r²SCAN+SOC run on Zn6FeMn in P4/mmm finished: orbital magnetic moment of manganese with spins along c = 0.012 Bohr magnetons, orbital magnetic moment of iron with spins along c = 0.052 Bohr magnetons, orbital contribution to the Mn magnetic moment with spins oriented along the a axis = 0.010 Bohr magnetons, orbital contribution to the Fe magnetic moment with spins oriented along the a axis = 0.057 Bohr magnetons
r²SCAN+SOC run on Fe5CrTi6 in Immm finished: orbital magnetic moment of chromium with spins along c = -0.013 Bohr magnetons, orbital magnetic moment of chromium with spins along the b axis = -0.013 Bohr magnetons